First-principles data

An O atom (bonded to 3 Ga at 1.88 to 1.93 Å) in In-Ga-Zn oxide (amorphous, 3:2:1 metal atomic ratio) (non-defective cell, melt-quench realization 1) was studied in LAK on r2SCAN geometries (remark: such values missed their lab check; a learned potential made the glass), where its quadrupole coupling C_Q of ¹⁷O equals 5.12 MHz.
Within LAK on r2SCAN geometries, an O atom (bonded to 3 In and 1 Ga at 2.06 to 2.22 Å) in amorphous In-Ga-O with In:Ga = 1:1 (non-defective cell, melt-quench realization 4) (remark: such values missed their lab check; a learned potential made the glass) is found to have a quadrupole coupling C_Q of ¹⁷O of 1.42 MHz.
Within r2SCAN, an O atom (bonded to 1 In and 3 Zn; to 1 In and 4 Zn without the defect; 3.40 Å from the defect) at an O vacancy holding one H (charge -1; as H on metal; the missing O was bonded to 4 Zn; nearest metals Zn at 1.3 Å, Zn at 1.7 Å, Zn at 1.7 Å, Zn at 2.8 Å and In at 3.3 Å) in amorphous In-Zn-O with In:Zn = 1:3 (remark: such values missed their lab check; a learned potential made the glass; it may ionize in a larger cell; metals trap two of the electrons, and in HSE06 such forms are almost never as stable as charge +1; includes a lasting rearrangement of the glass) is found to have a quadrupole coupling C_Q of ¹⁷O of 5.22 MHz and a field-gradient asymmetry η of 0.34.
Within LAK on r2SCAN geometries, an O atom (bonded to 1 In, 1 Ga and 1 Zn; 3.52 Å from the defect) at interstitial H (charge -1; as H on metal; nearest metals Zn at 1.7 Å, In at 1.8 Å, Ga at 2.5 Å, Zn at 3.3 Å and Zn at 3.3 Å) in amorphous InGaZnO₄ quenched at 270 K/ps (remark: such values missed their lab check; a learned potential made the glass; usually not the lowest form at this charge) is found to have a quadrupole coupling C_Q of ¹⁷O of 3.71 MHz.